Simulation summary

Calculations on Bi2Sb2STe2Se3 (Cm) with DFT (LDA) (remark: doubtful: it includes the strain energy of another functional's geometry) yield a formation energy referenced to the C2/m phases of Bi2Sb2STe5 and Bi2Sb2SSe5 of -10.61 meV atom⁻¹.